| Compound | Symmetry | Functional | Result |
|---|---|---|---|
| KTeO₂F | P2₁/c, No. 14 | HSE06 hybrid DFT | calculated lowest direct bandgap 5.01 eV; calculated E_g^SOC 4.98 eV; calculated minimum direct band gap with spin-orbit coupling 4.98 eV |
| CuCs₂BrCl₃ | I4mm, No. 107 | r2SCAN+rVV10 | volume 30.5 Å³ per atom |
| GaPt₃Ni | Cmcm, No. 63 | r2SCAN meta-GGA | resistivity × MFP, worst axis 19.3 ×10⁻¹⁶ Ω m²; current spin polarisation P 59 % |
| In₅Mg₅Ba₂ | Pmmm, No. 47 | r2SCAN meta-GGA | occupation n_5p per Ba atom 6.0; Ba 5p-band center vs. E_F (occupied states) -14.03 eV; occupation n_5s per In atom 1.5; In 5s-band center vs. E_F (occupied states) -5.37 eV; occupation n_5p per In atom 2.8; In 5p-band center vs. E_F (occupied states) -2.37 eV |
| La2RhIrGa | P4/nmm | r2SCAN meta-GGA | formation energy per atom -0.81 eV atom⁻¹ |
| BaV6S8 | R-3 | HSE06 hybrid DFT | calculated band gap E_g 0.61 eV |
| C15H19AgBrN3O | P-1 | r2SCAN+rVV10 shifted to the HSE06 gap | static refractive index n(0) 1.74; high-frequency dielectric constant ε_∞ 3.03; optical constant n at 589 nm 1.77; long-wavelength refractive-index anisotropy 0.086; birefringence (λ = 589 nm) 0.093; ν_d 31 |
| ScHf3 | Pmmn | r2SCAN meta-GGA | calculated E_g^SOC 0.00 eV |
| Y2NbMnSi2 | P-4m2 | r2SCAN meta-GGA | interband part of Im ε(ω) at a photon energy of 3 eV 13; interband part of Im ε(ω) at a photon energy of 5 eV 9.0 |
| Sc5Mg4Ti | P4/mmm | r2SCAN meta-GGA | volume 22.9 Å³ per atom |
| Cs2SrCaI6 | Fm-3m | r2SCAN+rVV10 | splitting of the top two valence bands 0.00 eV |
| Al₂V₄CN | P3̄m1, No. 164 | r2SCAN meta-GGA | occupation n_2p per N atom 4.1; N 2p-band center vs. E_F (occupied states) -6.61 eV |